Task: estimate the LAK result for AlBi2FeO6 (C2/m, No. 12) (remark: doubtful).
Answer: magnetic moment per atom 0.26 μB per atom